First-principles data

[r²SCAN+rVV10] KNaCaHgBiP [Pmc21]: volume = 27.1 Å³ per atom
[r²SCAN+U] TiVO3 [R3c]: volume = 10.4 Å³ per atom
[r²SCAN+U] CuCdPt2O6 [Cmmm]: volume = 11.4 Å³ per atom
[r2SCAN] LiPd2Be15 [R-3m]: volume = 9.1 Å³ per atom